1T-SnSe$_{2}$ (#164), uniaxial strain ε = +1% along [0001] by rev-vdW-DF2 (remark: without LO-TO splitting) -> ω$_{max}$(Γ) 237 cm⁻¹
TaIr (#123) by PET-OMAD-S (machine-learned potential) (remark: without LO-TO splitting) -> ω$_{max}$(Γ) 183 cm⁻¹
Y$_{2}$Sc$_{3}$In$_{2}$N$_{7}$ (#160), (0001)-plane biaxial strain: -1.5% by HSE06 (remark: without LO-TO splitting) -> ω$_{max}$(Γ) 661 cm⁻¹
InBi (#129) by rVV10 (remark: without LO-TO splitting) -> ω$_{max}$(Γ) 109 cm⁻¹
4H-Ag (P63/mmc), +2.4% uniaxial strain along [11-20] by MACE-MPA-0 (machine-learned potential) (remark: without LO-TO splitting) -> ω$_{max}$(Γ) 146 cm⁻¹
SrMgAg (I4/mmm) by PBEsol (remark: without LO-TO splitting) -> ω$_{max}$(Γ) 231 cm⁻¹
Ag4Se3 (I41/amd) by PBEsol (remark: without LO-TO splitting) -> ω$_{max}$(Γ) 256 cm⁻¹
CdSiP$_{2}$ (#33), at the lattice parameters of ZnSiP$_{2}$ by r²SCAN (remark: without LO-TO splitting) -> ω$_{max}$(Γ) 576 cm⁻¹